Calculated properties

At the DFT-HSE06 level, AlInSb₂ [P3m1] ((0001) plane strained biaxially by +1%, remaining dimensions unchanged) shows a calculated smallest direct gap of 0.919 eV. At the DFT-r2SCAN level, GeSnO₄ [F-43m] shows a calculated smallest direct gap of 2.802 eV.